## monoclinic ZrO2, yttrium-yttrium pair (YZr–YZr), charge -1, spin 1/2, about C1 symmetry, nucleus: Zr with 7 O at 2.06 to 2.24 Å, 2.12 Å from the atom with the most spin
DD-PBE0 on HSE06 geometries results
remark: this charge is never the stable one
CQ(⁹¹Zr): -14.0 MHz
site spin magnetisation (Voronoi-cell integration): -0.017 electrons

## ordered Hf0.5Zr0.5O2 (space group Pc, No. 7), nitrogen-gallium pair (NO–GaHf), polar orthorhombic phase, Hf and Zr in alternate (001) planes, charge -1, spin 1/2, on the O site with 2 Hf and 1 Zr at a mean 2.11 Å, about C1 symmetry, nucleus: Zr with 6 O at 2.02 to 2.31 Å and 1 N at 2.25 Å, 2.25 Å from the atom with the most spin
DD-PBE0 on HSE06 geometries results
remark: this charge is never the stable one
CQ(⁹¹Zr): 24.0 MHz
site spin magnetisation (Voronoi-cell integration): -0.005 electrons